Calculated properties

Sc$_{3}$Pt$_{3}$CuGe$_{2}$ (10-10) surface (space group No. 189), 5.7 Å thin film | r2SCAN+SOC | electronic density of states near the Fermi level (within about 0.2 eV): 0.649 states/eV per atom
Ti$_{2}$Nb$_{2}$C$_{3}$N (space group No. 166), Pb dopant on a Ti site (PbTi), 1 out of 8 | vdW-DF3-opt1 | electronic density of states near the Fermi level (within about 0.4 eV): 0.374 states/eV per atom
Co$_{2}$Ni$_{3}$As$_{2}$ (space group No. 72) | DFT-LDA | electronic density of states near the Fermi level (within about 0.4 eV): 0.892 states/eV per atom
Ir$_{3}$Rh (1 0 0) surface (space group No. 139), 5.7 Å thin film | r2SCAN meta-GGA | vacuum work function: 5.3 eV
Ta$_{2}$W (space group No. 164) | TM | electronic density of states near the Fermi level (within about 0.2 eV): 0.942 states/eV per atom | mean Fermi speed: 4.604 10⁵ m/s
SrAg$_{2}$Si$_{2}$ (space group No. 139) | DFT-LDA | electronic density of states near the Fermi level (within about 0.4 eV): 0.311 states/eV per atom
HfPt$_{4}$S$_{4}$Se$_{6}$ (space group No. 8), sheet, number of layers: 1 | r2SCAN+D3(BJ) | CBM depth below vacuum: 4.7 eV
Cs$_{2}$SnZn$_{2}$Te$_{4}$ (0 1 0) surface (space group No. 12), 4.5 Å thin film | r2SCAN meta-GGA | ionization energy: 4.4 eV
Sr2HfPtO6 (space group C2/m), neutral Sr vacancy, 30-atom cell | DFT (PBEsol) (remark: doubtful: the moment doesn't fit the electron count, so bands are partly filled on this k-mesh) | calculated largest energy gap near the Fermi level: 1.872 eV | calculated ε(lowest unoccupied) − ε(highest occupied): 0.000 eV
ε-cobalt monosilicide, Ag dopant on a Si site (AgSi), 3.12% Ag doping | r2SCAN meta-GGA | unit-cell edge length a: 4.405 Å | ⟨d⟩ from the doped site to its 13 NNs: 2.602 Å | atomic volume change ΔΩ/Ω$_{0}$: 1.489 %
SbTeBr (space group No. 156), As dopant on a Te site (AsTe), 1 out of 9 | rVV10 (remark: doubtful) | substitution energy: 0.9 eV
HfCo2NiSi5 (space group P3m1), Ge substituting for Si (site 5 of 5), 1 in 20 | AM05 (remark: doubtful: it includes the strain energy of another functional's geometry) | substitution energy: 0.6 eV